We ran SevenNet-0 (machine-learned potential) on ordered NiGe0.625Si0.375 (Pm) and found that its polycrystalline shear modulus in the Voigt-Reuss-Hill approximation is 32.09 GPa, its Hill Young's modulus E_H is 89.50 GPa, its ν_H is 0.395, its polycrystalline P-wave velocity is 5.032 km/s, its transverse elastic wave velocity in the polycrystal is 2.100 km/s and its Debye temperature from elastic wave velocities is 300.2 K.
When GaSrLi3Te4 (P-43m) is calculated with PET-OMAD-S (machine-learned potential), the polycrystalline shear modulus in the Voigt-Reuss-Hill approximation is 6.11 GPa, the Hill Young's modulus E_H is 17.21 GPa, the elastic stiffness constant C11 is 46.32 GPa, the elastic stiffness constant C12 is 23.16 GPa and the elastic stiffness constant C44 is 3.87 GPa.